Computed values

interstitial S in the subsurface of Si-terminated PtSi(011) (axis convention b < a < c, θ(S) = 1.3 nm⁻², preferred site 0–2.37 Å deep) was studied in r²SCAN+rVV10 on rescaled rev-vdW-DF2 geometries (remark: the same calculation in rev-vdW-DF2 missed its lab check on pure metals; a host atom moved far off its site; metastable, as a structure with a displaced host atom lies lower), where its absorption energy E_abs (S from gaseous H2S minus H2, negative values exothermic) equals 3.31 eV and its energy relative to adsorbed S equals 4.34 eV.
interstitial Si in the Ru(10-11) subsurface (Si in its lowest-energy position at 2.15–4.3 Å depth, 1.5 atoms nm⁻²) was studied in rev-vdW-DF2 (remark: this method missed its lab check on pure metals; metastable, as a structure with a displaced host atom lies over 1 eV lower), where its absorption energy (Si taken from solid Si, negative if exothermic) equals 4.31 eV and its energy relative to adsorbed Si equals 6.12 eV.
subsurface interstitial N under the Nb(110) surface (1.6 N atoms/nm², most stable site 2.15 to 4.3 Å deep) was studied in rev-vdW-DF2 (remark: this method missed its lab check on pure metals), where its incorporation energy of N with μ_N = E(NH3) − 3/2 E(H2) (gas-phase molecules, negative when exothermic) equals -1.82 eV and its energy relative to adsorbed N equals 0.04 eV.
Within r²SCAN+rVV10 on rescaled rev-vdW-DF2 geometries, Ru/Si-terminated CsCl-type RuSi(110) slab with F in a subsurface interstitial position (F areal density 1.4 nm⁻², energetically preferred site in the top 2.15 Å of the solid) (remark: the same calculation in rev-vdW-DF2 missed its lab check on pure metals; a host atom moved far off its site; metastable, as a structure with a displaced host atom lies lower) is found to have a fluorine incorporation energy for μ_F = E(HF) − ½ E(H2) (gas-phase references, negative if exothermic) of 4.48 eV and an energy relative to adsorbed F of 5.47 eV.
subsurface H_i below the stepped Ir(211) surface (H in its lowest-energy position at 2.15–4.3 Å depth, 1.4 atoms nm⁻²) was studied in r²SCAN+rVV10 on rescaled rev-vdW-DF2 geometries, where its dissolution energy of hydrogen (reference: 0.5 H2 gas, negative means exothermic) equals 1.02 eV.
subsurface interstitial C under the Ni/Si-terminated NiSi(010) surface (axes b < a < c, 1.7 C atoms/nm², most stable site 2.15 to 4.3 Å deep) was studied in rev-vdW-DF2 (remark: this method missed its lab check on pure metals; metastable, as a structure with a displaced host atom lies lower), where its C absorption energy relative to CH4(g) − 2 H2(g) (negative if exothermic) equals 3.64 eV and its energy relative to adsorbed C equals 1.88 eV.
interstitial N in the Cu(110) subsurface (N areal density 1.8 nm⁻², energetically preferred site in the top 2.15 Å of the solid) was studied in rev-vdW-DF2 (remark: this method missed its lab check on pure metals; a host atom moved far off its site), where its incorporation energy of N with μ_N = E(NH3) − 3/2 E(H2) (gas-phase molecules, negative when exothermic) equals 2.38 eV and its energy relative to adsorbed N equals 0.61 eV.
subsurface interstitial P under the Pd(100) surface (1.6 P atoms/nm², most stable site 2.15 to 4.3 Å deep) was studied in r²SCAN+rVV10 on rescaled rev-vdW-DF2 geometries (remark: the same calculation in rev-vdW-DF2 missed its lab check on pure metals), where its incorporation energy of P with μ_P = E(PH3) − 3/2 E(H2) (gas-phase molecules, negative when exothermic) equals -1.49 eV and its energy relative to adsorbed P equals 1.60 eV.
Within RPBE on rescaled rev-vdW-DF2 geometries, an interstitial P atom in the subsurface layers of the Al/Ni-terminated NiAl(110) slab (P in its lowest-energy position at 2.15–4.3 Å depth, 1.4 atoms nm⁻²) (remark: the same calculation in rev-vdW-DF2 missed its lab check on pure metals; a host atom moved far off its site; metastable, as a structure with a displaced host atom lies lower) is found to have an incorporation energy of P with μ_P = E(PH3) − 3/2 E(H2) (gas-phase molecules, negative when exothermic) of 3.05 eV and an energy relative to adsorbed P of 3.71 eV.
Within rev-vdW-DF2, interstitial Cl in the Rh(111) subsurface (Cl in its lowest-energy position at 2.15–4.3 Å depth, 1.8 atoms nm⁻²) (remark: this method missed its lab check on pure metals; metastable, as a structure with a displaced host atom lies over 1 eV lower) is found to have a chlorine incorporation energy for μ_Cl = E(HCl) − ½ E(H2) (gas-phase references, negative if exothermic) of 6.10 eV and an energy relative to adsorbed Cl of 7.45 eV.
Within rev-vdW-DF2, an interstitial B atom in the subsurface layers of the Co/Si-terminated CoSi2(110) slab (B areal density 1.2 nm⁻², energetically preferred site in the top 2.15 Å of the solid) (remark: this method missed its lab check on pure metals; a host atom moved far off its site) is found to have an incorporation energy of B with μ_B = E(BH3) − 3/2 E(H2) (gas-phase molecules, negative when exothermic) of -0.20 eV and an energy relative to adsorbed B of 0.01 eV.
Within r²SCAN+rVV10 on rescaled rev-vdW-DF2 geometries, interstitial P in the subsurface of Si-terminated TaSi2(10-12) (P in its lowest-energy position at 2.15–4.3 Å depth, 1.0 atoms nm⁻²) (remark: the same calculation in rev-vdW-DF2 missed its lab check on pure metals; metastable, as a structure with a displaced host atom lies over 1 eV lower) is found to have an incorporation energy of P with μ_P = E(PH3) − 3/2 E(H2) (gas-phase molecules, negative when exothermic) of 3.99 eV and an energy relative to adsorbed P of 5.39 eV.
interstitial B in the subsurface of Si-terminated NbSi2(10-12) (B in its lowest-energy position at 2.15–4.3 Å depth, 1.0 atoms nm⁻²) was studied in BEEF-vdW on rescaled rev-vdW-DF2 geometries (remark: the same calculation in rev-vdW-DF2 missed its lab check on pure metals), where its incorporation energy of B with μ_B = E(BH3) − 3/2 E(H2) (gas-phase molecules, negative when exothermic) equals -0.57 eV and its energy relative to adsorbed B equals 0.44 eV.
Within r²SCAN+rVV10 on rescaled rev-vdW-DF2 geometries, an interstitial F atom beneath the θ-CuAl2(001) surface with Al termination (F areal density 1.4 nm⁻², energetically preferred site in the top 2.15 Å of the solid) (remark: the same calculation in rev-vdW-DF2 missed its lab check on pure metals) is found to have a fluorine incorporation energy for μ_F = E(HF) − ½ E(H2) (gas-phase references, negative if exothermic) of -0.36 eV.
Within r²SCAN+rVV10 on rescaled rev-vdW-DF2 geometries, subsurface interstitial Cl under the TiN(100) surface (1.4 Cl atoms/nm², most stable site 2.15 to 4.3 Å deep) (remark: the same calculation in rev-vdW-DF2 missed its lab check on pure metals) is found to have a chlorine incorporation energy for μ_Cl = E(HCl) − ½ E(H2) (gas-phase references, negative if exothermic) of 10.63 eV and an energy relative to adsorbed Cl of 12.46 eV.
subsurface interstitial Cl under the Ta(110) surface (1.6 Cl atoms/nm², most stable site up to 2.15 Å deep) was studied in BEEF-vdW on rescaled rev-vdW-DF2 geometries (remark: the same calculation in rev-vdW-DF2 missed its lab check on pure metals; a host atom moved far off its site), where its chlorine incorporation energy for μ_Cl = E(HCl) − ½ E(H2) (gas-phase references, negative if exothermic) equals 2.82 eV and its energy relative to adsorbed Cl equals 5.16 eV.
Within BEEF-vdW on rescaled rev-vdW-DF2 geometries, subsurface interstitial Cl under the Mo(111) surface (1.9 Cl atoms/nm², most stable site 2.15 to 4.3 Å deep) (remark: the same calculation in rev-vdW-DF2 missed its lab check on pure metals) is found to have a chlorine incorporation energy for μ_Cl = E(HCl) − ½ E(H2) (gas-phase references, negative if exothermic) of 6.33 eV and an energy relative to adsorbed Cl of 8.34 eV.